Simulation summary

reaction Ni(acac)2(g) + 4/3 Al(CH3)3(g) → Ni(s) + 4/3 Al(acac)(CH3)2(g) + 2/3 CH3C(CH2)OH(g) + 7/6 C2H4(g) + 1/3 CO2(g), acac: acetylacetonate by ωB97M(2) with measured sublimation enthalpies (remark: the same calculation in ωB97M-V missed its lab check) => 298 K reaction enthalpy -1.65 eV